Calculated properties

[r2SCAN+rVV10] adsorbate-free CoSi2(111) cut to expose an intact Si-Co-Si sandwich layer, surface Co atom (bonded to 7 Si, and to I of the adsorbate; 0.4 Å below the adsorbate-free surface's top heavy atom) beside intact adsorbed HI, areal coverage of 0.91 per square nanometer (remark: at best metastable, as a reacted form is lower): smallest bonded Co–Si distance = 2.31 Å, Co-Si bond length (max) = 2.45 Å, length of the Co-I bond to the adsorbed species = 2.60 Å